{"compound": "orthorhombic intermetallic Ta6MnRu5", "space_group": "Immm", "method": "r2SCAN", "number of electrons in occupied 5d states per Ta atom": 3.8, "barycentre of the filled part of the Ta 5d band referenced to the Fermi energy [eV]": -3.46, "number of electrons in occupied 3d states per Mn atom": 5.9, "barycentre of the filled part of the Mn 3d band referenced to the Fermi energy [eV]": -2.05, "number of electrons in occupied 4d states per Ru atom": 7.3, "barycentre of the filled part of the Ru 4d band referenced to the Fermi energy [eV]": -3.66}
{"compound": "monoclinic sodium plutonium zirconium sulfide Na3Pu2ZrS6", "space_group": "C2/m", "method": "r2SCAN", "zirconium electric field gradient (Vzz) [×10²¹ V/m²]": -1.20, "Zr quadrupolar asymmetry parameter ηQ": 0.88, "magnitude of CQ(Zr) [MHz]": 5.09, "position of the highest-frequency peak in the zirconium NQR spectrum [MHz]": 1.37}
{"compound": "orthorhombic strontium copper nickel fluoride SrCuNi2F8", "space_group": "Cmmm", "method": "r2SCAN+U", "bulk modulus B [GPa]": 83}
{"compound": "orthorhombic intermetallic Mg6AgGa5", "space_group": "Cmmm", "method": "r2SCAN", "silver electric field gradient (Vzz) [×10²¹ V/m²]": 2.20, "Ag quadrupolar asymmetry parameter ηQ": 0.56}
{"compound": "monoclinic ordered BaTe0.5Se2.5", "space_group": "Cm", "method": "r2SCAN+rVV10", "single-crystal elastic constant C44 [GPa]": 26.2, "single-crystal elastic constant C55 [GPa]": 25.5, "single-crystal elastic constant C66 [GPa]": 23.0, "single-crystal elastic constant C15 [GPa]": -1.7, "single-crystal elastic constant C25 [GPa]": -10.6, "single-crystal elastic constant C35 [GPa]": -3.1}
{"compound": "rhombohedral Ag1 As1 Br6 K2", "space_group": "R-3", "method": "r2SCAN+rVV10", "number of electrons in occupied 3p states per K atom": 6.0, "centroid of the occupied K 3p PDOS (E_VBM = 0) [eV]": -13.26, "number of electrons in occupied 4d states per Ag atom": 9.9, "centroid of the occupied Ag 4d PDOS (E_VBM = 0) [eV]": -3.01, "number of electrons in occupied 4s states per As atom": 2.0, "centroid of the occupied As 4s PDOS (E_VBM = 0) [eV]": -10.18}
{"compound": "orthorhombic lithium silver bromide Li3AgBr4", "space_group": "Pmn21", "method": "HSE06", "calculated bandgap energy [eV]": 4.69}
{"compound": "monoclinic intermetallic Hf6RuIr5", "space_group": "P2/m", "method": "r2SCAN", "colour parameter L*": 76, "CIELAB a* (+ red, − green)": 1, "CIELAB yellow-blue coordinate b*": 6, "C* (CIELAB color)": 6}